Compound; Symmetry; Case; Method; Remark; Result
cubic PtSnSe; P213, no. 198; -; r2SCAN; -; maximum polar-mode LO frequency ω_LO 207 cm^-1
SrCr2F6; C2/m; -; r2SCAN+U; without LO-TO splitting; highest phonon wavenumber at q = 0 (without LO–TO splitting) 487 cm^-1
cubic tungsten dinitride; Fd-3m, no. 227; electrons in the conduction band; HSE06+SOC; -; "S (300 K, doping 1e+18 cm⁻³) -364 μV/K; S (300 K, doping 1e+19 cm⁻³) -179 μV/K; S (300 K, doping 1e+20 cm⁻³) -55 μV/K"
trigonal NiSbAsO6; P-31c, no. 163; temperature: 600 K; r2SCAN+U; -; "ω at 50% κ_ph accumulation 81 cm^-1; ω at 90% κ_ph accumulation 261 cm^-1"